DFT results

According to DD-RSH-CAM, Si substituting for P (SiP) in ordered Ga0.25Al0.75P [P-43m, no. 215] (alloy with ordered site occupancies) has a nearest-neighbour Si–Al distance, charge state +1 of 2.45 Å, a Si off-site displacement, q = +1 of 0.06 Å, a nearest-neighbour Si–Ga distance, charge state 0 of 2.38 Å and a Si off-site displacement, q = 0 of 0.10 Å.

According to DD-RSH-CAM, Si substituting for O (SiO) in magnesium aluminate spinel [Fd-3m, no. 227] (remark: this charge state isn't settled) has a nearest-neighbour Si–Al distance, charge state +1 of 2.46 Å, a Si off-site displacement, q = +1 of 0.66 Å, a nearest-neighbour Si–Mg distance, charge state 0 of 2.35 Å, a Si off-site displacement, q = 0 of 0.59 Å, a nearest-neighbour Si–Al distance, charge state -1 of 2.30 Å and a Si off-site displacement, q = -1 of 0.52 Å.